Calculated properties

HSE run on cubic Ca₃AsN (210), half a plane of CaAs termination above Ca₂N, from the bulk band edges finished: VBM depth below vacuum = 3.03 eV
HSE run on zirconium vanadium oxide ZrVO₄ (C2/m, No. 12), (001) face, O termination above O and ZrV, from the bulk band edges finished: VBM depth below vacuum = 7.57 eV
r2SCAN+rVV10 run on cesium samarium manganese selenide CsSmMnSe₃ (Cmcm, No. 63), (010) face, Cs termination above 2 Se, from the bulk band edges (remark: 4f levels left out) finished: VBM depth below vacuum = 3.16 eV
HSE run on cesium cobalt oxide Cs₂CoO₃ (Cmce, No. 64), (001) face, CsO termination above CsO and Co, from the bulk band edges finished: VBM depth below vacuum = 4.97 eV